r²SCAN run on monoclinic HfO2 [P2_1/c], point defect P_O, O site in a shell of 3 Hf, mean radius 2.08 Å, charge states 0 and -1 with net moments of 1 μB and 0 μB respectively (remark: one charge is never the lowest (negative U); such energies were too low in their lab check) finished: vertical emission energy for recombination of a conduction band electron with the defect in charge state 0 = 1.13 eV, optical ionization energy (vertical) for electron detrapping from charge -1 = 2.92 eV
HISS run on α-quartz SiO2 [P3221], As on O's site, net spin 1 μB at charge +2 and 0 μB at charge +1, in a metastable form at charge +2 (remark: the spin is unsure; a lower state was found; such values missed their lab check) finished: vertical emission energy for recombination of a conduction band electron with the defect in charge state +2 = 5.54 eV, optical ionization energy (vertical) for electron detrapping from charge +1 = 8.92 eV, vertical emission energy for recombination of a valence band hole with the defect in charge state +1 = 0.05 eV, vertical valence-band-to-defect transition energy, initial charge +2 = 3.44 eV
r²SCAN run on hexagonal GaN, point defect Mo_Ga, net magnetization 1 μB (q = +2), 2 μB (q = +1) (remark: such energies were too low in their lab check) finished: vertical emission energy for recombination of a conduction band electron with the defect in charge state +2 = 0.97 eV, optical ionization energy (vertical) for electron detrapping from charge +1 = 2.10 eV, vertical emission energy for recombination of a valence band hole with the defect in charge state +1 = 0.26 eV, vertical valence-band-to-defect transition energy, initial charge +2 = 1.40 eV
HSE06 run on diamond cubic Si [Fd-3m], (N_Si–v_Si) defect complex, net magnetization 0 μB (q = +1), 1 μB (q = 0) (remark: such energies were too low in their lab check) finished: vertical emission energy for recombination of a conduction band electron with the defect in charge state +1 = 0.78 eV, optical ionization energy (vertical) for electron detrapping from charge 0 = 1.09 eV, vertical emission energy for recombination of a valence band hole with the defect in charge state 0 = 0.05 eV, vertical valence-band-to-defect transition energy, initial charge +1 = 0.36 eV